Calculated properties

rhombohedral Al2O3 (R3m), biaxially strained by +2.4% in the (10-10) plane, cell otherwise fixed | DFT-r2SCAN | elastic strain energy: 15.23 meV/atom | average in-plane stress (tensile positive): 11.27 GPa
hexagonal Al5C3N (P6_3mc), biaxial ε_∥ = -3%, (10-10) plane | DFT-r2SCAN | elastic strain energy: 26.01 meV/atom | average in-plane stress (tensile positive): -12.79 GPa